Calculated properties

We ran a calculation of effective masses (r2SCAN on HSE06+D3's structure, without spin-orbit coupling) on ZrSe$_2$S (space group P2$_1$/m) and found that its average hole effective mass is 1.17 m0, its lowest hole effective mass in any crystal direction is 0.48 m0, its highest hole effective mass in any crystal direction is 5.62 m0, its m*$_{DOS}$,h is 2.90 m0, its energy separation to the next band at the valence band maximum is 0.15 eV and its smallest separation ΔE$_{min}$ to the next band for near-edge hole states is 0.04 eV.